Simulation summary

At the PBEsol on rescaled r2SCAN geometries level, bromine in an interstitial position in CoSi (P2₁3, #198) (Br₂ partial pressure of 1 bar, provided no compound precipitates) (remark: not checked against measurements; the small cell strains the interstitial, raising its energy) shows a base-10 logarithm of the solid solubility of bromine at 100 °C in atoms per matrix atom of -143.5, a base-10 logarithm of the solid solubility of bromine at 400 °C in atoms per matrix atom of -81.7 and a base-10 logarithm of the solid solubility of bromine at 800 °C in atoms per matrix atom of -53.0.
According to RPBE on rescaled r2SCAN geometries, the Br–vacancy complex in Cu (Fm-3m, #225) (exposed to HBr and H₂ at 1 bar each, equilibrium vacancy population, compound formation suppressed) (remark: not checked against measurements) has a base-10 logarithm of the solid solubility of bromine at 100 °C in atoms per matrix atom of -41.2, a base-10 logarithm of the solid solubility of bromine at 400 °C in atoms per matrix atom of -24.8 and a base-10 logarithm of the solid solubility of bromine at 800 °C in atoms per matrix atom of -17.2.
According to RPBE, the Br–vacancy complex in Ni (Fm-3m, #225) (ferromagnetic phase, vacancy content at equilibrium, exposed to 1 bar of HBr and 1 bar of H₂, barring compound precipitation) (remark: not checked against measurements) has a base-10 logarithm of the solid solubility of bromine at 100 °C in atoms per matrix atom of -48.1, a base-10 logarithm of the solid solubility of bromine at 400 °C in atoms per matrix atom of -28.5 and a base-10 logarithm of the solid solubility of bromine at 800 °C in atoms per matrix atom of -19.3.
According to r2SCAN+rVV10 on rescaled r2SCAN geometries, bromine in an interstitial position in Ti₅Si₃ (P6₃/mcm, #193) (Br₂ partial pressure of 1 bar, provided no compound precipitates) (remark: not checked against measurements; beyond the dilute limit, so only a formal value) has a base-10 logarithm of the solid solubility of bromine at 100 °C in atoms per matrix atom of -0.1.